First-principles data

Zr₃HfO (space group Pm3̄m) by r²SCAN → ν_VRH 0.268, polycrystalline longitudinal sound velocity 5.309 km s⁻¹, speed of sound (shear waves, polycrystal) 2.990 km s⁻¹, Debye temperature (elastic) 373.4 K
Ni₅TiSi (space group P4/mmm) by r²SCAN → lattice parameter along the a axis 3.624 Å, lattice constant c 6.240 Å
Cd₃BeS₄ (space group I4̄2m), Br_S center, 5% Br substitution by r²SCAN → computed maximum bandgap in the neighbourhood of the Fermi energy 2.080 eV, computed electronic gap between occupied and empty levels 0.000 eV
MoSSe (space group R3m), sheet, 4-layer slab by r2SCAN+D3(BJ)+SOC (remark: doubtful) → VBM depth below vacuum 4.62 eV
Ga₅InN₃As₃ (space group P3m1), Si_N center (site 1 of 3), 1-in-12 replacement by r2SCAN+rVV10 (remark: doubtful: the moment doesn't fit the electron count, so bands are partly filled on this k-mesh) → total spin magnetic moment of the cell 0.734 Bohr magnetons, maximum site-projected spin moment 0.085 Bohr magnetons
Cr₂ScTe₄ (space group C2/m) by rev-vdW-DF2 → total magnetic moment per atom 0.95 μ_B/atom
Cu₂Ag₅ (space group R3̄m) by AM05 (remark: doubtful: it includes the strain energy of another functional's geometry) → formation energy per atom 0.09 eV per atom
Ba2Pt6GaAs (space group R-3m), (11-20) surface, 10.0 Å film by BEEF-vdW → electronic density of states near the Fermi level (within about 0.2 eV) 0.512 states/eV per atom
Ga₃AuSc₄ (space group Pmm2), Scᵢ[0] center, 32-site supercell by r²SCAN → greatest distance moved by any host atom 1.163 Å
AlGaIn₄Sb₆ (space group C2) by MS1 (remark: doubtful: it includes the strain energy of another functional's geometry) → formation energy per atom 0.02 eV per atom
AuSr₂N (space group R3̄m) by PET-OMAD-S (machine-learned potential) → formation energy per atom -0.62 eV per atom
CuAgBaSeS (space group C2/m) by r2SCAN+SOC → atomic volume 23.3 A^3/atom
IrSbTe (space group P213), (001) surface, 12.8 Å film by r²SCAN → electron affinity 4.51 eV
TiTaW4 (space group Cmmm), (100) surface, 8.9 Å film by r²SCAN → work function 4.76 eV
InAuRh₂ (space group P4/mmm), V_Rh[0] center, 32-site supercell by mBEEF → electronic density of states near the Fermi level (within about 0.4 eV) 0.771 states/eV per atom
Cd₃Pb₃S₄Se₂ (space group Cm), In_Cd center (next to 4 S), 1-in-9 replacement by GGA-PBEsol → substitution energy E_sub 0.55 eV
SrCaSi4 (space group I-4m2) by GGA-PBEsol → electronic density of states near the Fermi level (within about 0.2 eV) 0.267 states/eV per atom
Mn4Co8Zn3In (space group Pm-3m) by LDA → atomic volume 11.0 A^3/atom
In₃S₄ (space group I4₁/amd), Ru_In center (6-fold site), 1-in-12 replacement by r²SCAN → electronic density of states near the Fermi level (within about 0.4 eV) 0.151 states/eV per atom
AlCu₄Sr₂Ge₃ (space group P4̄m2), V_Ge[0] center (4-fold site), 30-site supercell by optB88-vdW → electronic density of states near the Fermi level (within about 0.4 eV) 0.463 states/eV per atom
VZr₃N₄ (space group R3̄m), Bi_V center, 1-in-4 replacement by GGA-PBEsol → lattice parameter along the a axis 3.207 Å, lattice constant c 30.98 Å, average bond length at the dopant site (6 nearest neighbors) 2.328 Å, change in cell volume per atom 4.996 %
CuPt-ordered InP₀.₅As₀.₅, Ga_In center (next to 3 As and 1 P), 1-in-14 replacement by GGA-PBEsol → computed electronic gap between occupied and empty levels 0.081 eV
Pt₈W (space group I4/mmm) by r2SCAN+SOC → electronic density of states near the Fermi level (within about 0.4 eV) 0.789 states/eV per atom
Ir₃Rh₂CoSr₃Ge₆ (space group F222) by MS-PBEl → electronic density of states near the Fermi level (within about 0.4 eV) 0.316 states/eV per atom